r2SCAN+rVV10//rev-vdW-DF2 gives the reaction Ru(C6H6)(chd)* → Ru(C6H6)* + chd* on Ru(0001) precovered with 7.5 CO per nm² (1.59 nm² cell, chd: 1,3-cyclohexadiene) (remark: the same calculation in rev-vdW-DF2 missed its lab check on clean surfaces' barriers; the barrier may be too high, as the path starts above the reactants' lowest state; the path may rise further; any barrier to entering the layer is left out; only an estimate, as no saddle converged) an energy of the activated complex relative to the reactant in the gas phase of -0.07 eV.